When the (31-43) twin boundary in hexagonal close-packed osmium is calculated with PBEsol + Landauer transport (remark: the same calculation in r2SCAN missed its lab check), the specific resistance is 0.912 fΩ m², the average electron reflection coefficient is 54.7 % and the Landauer G/A is 0.5996 ×10¹⁵ S/m². We ran r2SCAN + Landauer transport on the twin boundary on (011) in C54 TiSi2 (axis convention a < b < c) (remark: this method missed its lab check on pure metals' clean boundaries) and found that its specific resistance is 0.824 fΩ m², its average electron reflection coefficient is 33.5 % and its Landauer G/A is 0.4068 ×10¹⁵ S/m². When the Rh-rich antiphase domain boundary on (1 1 1), displacement 1/2[1 -1 1], in CsCl-type RhAl is calculated with PBEsol + Landauer transport (remark: the same calculation in r2SCAN missed its lab check on pure metals' clean boundaries), the specific resistance is 1.45 fΩ m², the average electron reflection coefficient is 38.5 % and the Landauer G/A is 0.2651 ×10¹⁵ S/m². When the L12 Al3Sc(111) / CsCl-type RhAl(110) junction (listed from the bottom up, matched at 5:12 surface cells, strained by up to 1.5%, each crystal's close-packed rows turned from the last one's by 19°) is calculated with r2SCAN + Landauer transport (remark: this method missed its lab check on sharp joins of pure metals; an idealized interface), the specific resistance is 3.61 fΩ m², the average reflected fraction of electrons incident from the lower Al3Sc crystal is 67.6 %, the mean backscattering probability for electrons from the upper RhAl is 58.7 % and the Landauer G/A is 0.1749 ×10¹⁵ S/m².